Calculated properties

Ti4MoIr5 in P4/mmm, (110) surface, 8.1 Å film by DFT-LDA -> work function 4.05 eV
CoNiAs in F-43m, no. 216, (1 1 0) face, 5.7 Å thin film by r2SCAN meta-GGA -> work function 4.60 eV
TiCo in Pnma, no. 62, (0 1 0) face, 10.2 Å thin film by r2SCAN meta-GGA -> work function 4.51 eV
KMnTe2 in I-4m2, no. 119, (1 0 0) face, 6.4 Å thin film by DFT (PBEsol) -> work function 3.81 eV
CuSnSb in P3m1, (11-20) surface, 10.1 Å film by r2SCAN meta-GGA -> work function 4.51 eV
PtB in I4/mmm, no. 139, (1 0 0) face, 5.7 Å thin film by HSE06 hybrid DFT (remark: doubtful) -> work function 4.90 eV
CoCu6Al in R-3m, no. 166, (11-20) face, 8.0 Å thin film by DFT (PBEsol) -> work function 4.87 eV
HfPtCuIn in F-43m, no. 216, (1 1 0) face, 4.6 Å thin film by DFT-LDA -> work function 4.38 eV
YScInAl in F-43m, (110) surface, 5.0 Å film by r²SCAN+SOC -> work function 3.40 eV
Au2Ag8Zn in C2/m, (001) surface, 12.3 Å film by DFT (PBEsol) -> work function 4.45 eV
Hf3MoRu2, (110) film, thickness ≈ 11 Å by HSE06 hybrid DFT -> work function 4.31 eV
ScTi2N3 in Immm, no. 71, (0 1 0) face, 6.4 Å thin film by DFT (PBEsol) -> work function 2.75 eV
NbCoSi in P4/nmm, no. 129, (0 0 1) face, 18.5 Å thin film by DFT (PBEsol) -> work function 3.42 eV
CaZn in Pm-3m, no. 221, (1 0 1) face, 10.2 Å thin film by OFR2 -> work function 3.09 eV
LaNiGa in P63/mmc, no. 194, (11-20) face, 8.5 Å thin film by MS0 -> work function 3.52 eV
Ca2LaIr in Pnma, no. 62, (0 1 0) face, 14.4 Å thin film by mBEEF -> work function 2.69 eV